Simulation summary

When the reaction Cl* + H* → HCl(g) (recombinative desorption; both atoms leave one Ge atom) with both atoms from the first of two neighbouring top atoms that aren't dimerised (GeH-Cl and GeH-H) on otherwise H-covered Si(001)-2×1 (2.36 nm² cell) is calculated with RPBE//r²SCAN+rVV10 (remark: r2SCAN+rVV10 missed its lab check on barriers), the reaction barrier is 1.61 eV and the reverse reaction barrier relative to the adsorbed product state is 0.75 eV.
We ran rev-vdW-DF2//r²SCAN+rVV10 on the etch step (*O)SiF3 + HF(g) + HF(g) → *OH + HF(g) + SiF4(g) (HF breaking the last Si-O back bond, with a second HF as the proton's relay; once the site has reacted with 1 HF) on α-quartz SiO2(0001) with 9.7 × 10¹⁴ F atoms/cm² (1.44 nm² supercell) (remark: r2SCAN+rVV10 missed its lab check on barriers; a higher saddle may lie on the way; a lower adsorbed state, with the proton already passed, may exist; the saddle covers only a later part of the step) and found that its reaction barrier measured from the adsorbed initial state is 1.39 eV.